Calculated properties

crystal	case	method	remark	Arrhenius E_a of the reaction from the adsorbed state at 250 °C [eV]	log10 of the forward prefactor in s⁻¹ at 250 °C, with the adsorbed state as the initial state	base-10 logarithm of the unimolecular rate constant from the adsorbed state in s⁻¹ at 250 °C	base-10 logarithm of the reverse rate coefficient in s⁻¹ at 250 °C	log10(forward TOF / s⁻¹) at 250 °C, without the back reaction
SiOCH, modeled as methylated amorphous SiO2 with 2.8 Si-CH3 and 1.4 OH per nm²	reaction O-H* + Ru(C6H6)(chd) → O-Ru(C6H6)(chd·H)* (Ru(C6H6)(chd) = (benzene)(1,3-cyclohexadiene)ruthenium) at a full inhibitor layer of (dimethylamino)trimethylsilane (bound by SiMe3(NMe2) + H* → SiC3H9* + C2H7N; 0.7 per nm²), 1.45 nm² cell, gas at 10 Pa	transition-state theory on r²SCAN+rVV10	not checked against measurements; one patch of a glass that a learned potential made; the slab may have a lower form; with estimated vibrations	1.64	11.5	-4.2	2.7	-13.0